1. monoclinic (P21/c) ZrO2 with Na on 6.25% of the cation sites and compensating vacancies on 4.69% of the O sites, stress-free, one quasi-random Zr30Na2O61 cell: r2SCAN+rVV10 mean Born effective charge of Na 1.11 e, mean Born effective charge of Zr 5.21 e, mean Born effective charge of O -2.60 e